DFT results

- Ca2LaAl9 (R-3m, rhombohedral): GGA-PBEsol density of states within about 0.4 eV of the Fermi level 0.447 states/eV per atom
- Ni3Ga2Al (P-3m1, trigonal): r²SCAN density of states within about 0.4 eV of the Fermi level 0.431 states/eV per atom